Simulation summary

- CaCu4Cd (F-43m): mBEEF formation energy -0.1 eV atom⁻¹
- CaOs2Al3 (P4/mmm): SevenNet-0 (machine-learned potential) formation energy -0.3 eV atom⁻¹
- V3Mo2 (I4/mmm): HSE06 formation energy -0.1 eV atom⁻¹
- TiNbAlN (P-6m2): MS-B86bl formation energy -0.9 eV atom⁻¹
- PdCuPO (P4/nmm): RPA@r2SCAN formation energy -0.2 eV atom⁻¹
- AgCuCdGeSe4 (I-4): r2SCAN+rVV10 formation energy -0.4 eV atom⁻¹
- TaPdRhAl (I4/mmm): r2SCAN formation energy -0.7 eV atom⁻¹
- Sr2IrRuFe2Pb4 (C222): optB88-vdW (remark: doubtful: it includes the strain energy of another functional's geometry) formation energy 0.2 eV atom⁻¹
- TaIrRuAl (R3m): AM05 (remark: doubtful: it includes the strain energy of another functional's geometry) formation energy -0.6 eV atom⁻¹
- Hf3SSe3Te2 (P3m1): r2SCAN+rVV10 formation energy -1.4 eV atom⁻¹
- PrYO2 (R-3m): PBEsol formation energy -2.8 eV atom⁻¹
- Ag2MgSnS3Se (Cm): PBEsol formation energy -0.5 eV atom⁻¹